Calculations on the (110) surface of C [Fd-3m] (3.8 Å film, hydrogen-capped) with PBEsol yield a valence band maximum below the vacuum level of 3.85 eV.